First-principles data

We ran r2SCAN+rVV10 on Sr₂HfTe₄ (space group Pbam) and found that its E_f is -1.5 eV per atom. When Ni₂IrPt (space group R3̄m) is calculated with r2SCAN, the density is 16.12 g/cm³, the energy above the convex hull of competing phases is 40 meV atom⁻¹, the cohesive energy per atom is 5.57 eV per atom and the total DOS at the Fermi energy is 0.77 per eV per atom. We ran r2SCAN on GdPS₄ (space group I4₁/acd) and found that its calculated bandgap energy is 2.5 eV. When Hf₁₀Ta₂Be₄HgSi₈Te₄ (space group P2/m) is calculated with r2SCAN+rVV10, the density is 9.42 g/cm³, the energy above the convex hull of competing phases is 58 meV atom⁻¹, the cohesive energy per atom is 5.85 eV per atom and the total DOS at the Fermi energy is 0.31 per eV per atom.